DFT results

Within r2SCAN+rVV10, O on S's site in galena (PbS) (Fm-3m) is found to have a distance from the O atom to its nearest neighbour, Pb (charge 0) of 2.33 Å and a displacement of the O atom from the lattice site (charge 0) of 0.66 Å.